With DFT-r2SCAN, we obtain for Cs2BaSrSb2 (space group Pccm) (1 + 1 superlattice) an energy of formation of -0.99 eV/atom.
Calculations on HfZrO4 (space group P21) (2 + 2 superlattice) with RS-DDH+SOC yield a computed band gap of 5.64 eV.
Calculations on B2AsP (space group P-4m2, No. 115) (periodic 3/3 multilayer) with GFN1-xTB (tight binding) yield a computed band gap of 1.47 eV.
Calculations on CoRhIn4 (space group Pmmm, No. 47) (periodic 1/1 multilayer) with DFT-PBEsol yield a computed band gap of 0.00 eV.
Calculations on Zr6PtPd (space group Pm-3) with DFT-HSE06 yield a volume of 20.2 Å³/atom.
With DFT-PBEsol, we obtain for CoPdPt6Si4 (space group Pm, No. 6) a mean distance from Si to its 7 nearest neighbours of 2.454 Å.
Calculations on a two-dimensional structure of boron monoselenide (parallel-stacked bilayer, Se on top of B) with rVV10 yield a binding energy of the two layers of 0.341 J/m².
With rev-vdW-DF2, we obtain for Hf2I5Br (space group Amm2) a volume of 35.7 Å³/atom.
With DFT-r2SCAN, we obtain for MgZnC (space group F-43m, No. 216) (periodic 1/1 multilayer) an energy of formation of 0.26 eV/atom.
With DFT-r2SCAN, we obtain for Pd2S (space group P63/mmc, No. 194) a density of states within about 0.4 eV of the Fermi level of 0.522 states/eV per atom, a shear modulus (Hill average) of 37.32 GPa, a Young's modulus (Hill average) of 103.1 GPa, an elastic constant C11 of 169.8 GPa, an elastic constant C12 of 123.8 GPa and an elastic constant C13 of 128.7 GPa.
With OFR2, we obtain for ScInO3 (space group R3c, No. 161) a volume of 12.2 Å³/atom.
With LAK, we obtain for Cu3Sn (space group P63/mmc, No. 194) a reflectance at 589 nm of 54.38 %, a refractive index at 589 nm of 3.216, an extinction coefficient at 589 nm of 3.229, a refractive index at 193 nm of 1.319 and an extinction coefficient at 193 nm of 2.047.